Computed values

## Si2C3 in C2/m
HSE results
onset of the high-absorption region (α ≥ 10/μm): 3.423 eV
R(589 nm): 25.83 %
589 nm refractive index: 3.067
optical extinction coefficient at a wavelength of 589 nm: 0.000
193 nm refractive index: 3.179
optical extinction coefficient at a wavelength of 193 nm: 1.662

## chalcopyrite CuBSe2
LDA results
onset of the high-absorption region (α ≥ 10/μm): 2.510 eV
R(589 nm): 34.22 %
589 nm refractive index: 3.818
optical extinction coefficient at a wavelength of 589 nm: 0.038
193 nm refractive index: 2.688
optical extinction coefficient at a wavelength of 193 nm: 1.961

## Pb2SnZnSe4 in Pm
r²SCANh results
onset of the high-absorption region (α ≥ 10/μm): 2.507 eV
R(589 nm): 29.44 %
589 nm refractive index: 3.372
optical extinction coefficient at a wavelength of 589 nm: 0.015
193 nm refractive index: 1.369
optical extinction coefficient at a wavelength of 193 nm: 2.005

## Ba2OTe in P4/nmm, -2% biaxial strain in the (001) plane
HSE results
onset of the high-absorption region (α ≥ 10/μm): 3.694 eV
R(589 nm): 15.59 %
589 nm refractive index: 2.305
optical extinction coefficient at a wavelength of 589 nm: 0.000
193 nm refractive index: 1.996
optical extinction coefficient at a wavelength of 193 nm: 1.473

## Bi2TeO6 in Cmce
GGA-PBEsol results
onset of the high-absorption region (α ≥ 10/μm): 2.599 eV
R(589 nm): 22.80 %
589 nm refractive index: 2.826
optical extinction coefficient at a wavelength of 589 nm: 0.059
193 nm refractive index: 2.569
optical extinction coefficient at a wavelength of 193 nm: 1.415

## BaSrAs2O6 in Cm
GGA-PBEsol results
onset of the high-absorption region (α ≥ 10/μm): 1.872 eV
R(589 nm): 27.22 %
589 nm refractive index: 2.970
optical extinction coefficient at a wavelength of 589 nm: 0.750
193 nm refractive index: 2.400
optical extinction coefficient at a wavelength of 193 nm: 0.703

## trigonal Se, +4.5% shear strain between [11-20] and [0001]
SCAN+rVV10 results
remark: doubtful: it relaxed to a cell whose proportions differ from the given one's by over 8%
onset of the high-absorption region (α ≥ 10/μm): 1.621 eV
R(589 nm): 34.87 %
589 nm refractive index: 3.778
optical extinction coefficient at a wavelength of 589 nm: 0.609
193 nm refractive index: 1.646
optical extinction coefficient at a wavelength of 193 nm: 1.278
measured: unstrained Se (trigonal, P3121): refractive index = 2.737 (single crystal, at 1150 nm, in the basal plane, 296 K)

## Ca6W2N6O in R-3, at 6 GPa
GGA-PBEsol results
onset of the high-absorption region (α ≥ 10/μm): 1.570 eV
R(589 nm): 26.30 %
589 nm refractive index: 2.712
optical extinction coefficient at a wavelength of 589 nm: 0.970
193 nm refractive index: 1.859
optical extinction coefficient at a wavelength of 193 nm: 1.414

## YLuH2O2S2 in Pm
r²SCAN results
onset of the high-absorption region (α ≥ 10/μm): 4.027 eV
R(589 nm): 15.52 %
589 nm refractive index: 2.300
optical extinction coefficient at a wavelength of 589 nm: 0.000
193 nm refractive index: 2.218
optical extinction coefficient at a wavelength of 193 nm: 1.317

## Sr2CoZnO2S2 in P3m1
B3PW91 results
onset of the high-absorption region (α ≥ 10/μm): 3.954 eV
R(589 nm): 11.61 %
589 nm refractive index: 2.034
optical extinction coefficient at a wavelength of 589 nm: 0.000
193 nm refractive index: 2.317
optical extinction coefficient at a wavelength of 193 nm: 0.321

## SrB2PtO6 in R-3
BEEF-vdW results
onset of the high-absorption region (α ≥ 10/μm): 2.470 eV
R(589 nm): 20.17 %
589 nm refractive index: 2.630
optical extinction coefficient at a wavelength of 589 nm: 0.002
193 nm refractive index: 1.770
optical extinction coefficient at a wavelength of 193 nm: 0.318

## HfTiFe3As2 in R3m
GGA-PBEsol results
onset of the high-absorption region (α ≥ 10/μm): 1.019 eV
R(589 nm): 53.38 %
193 nm refractive index: 2.025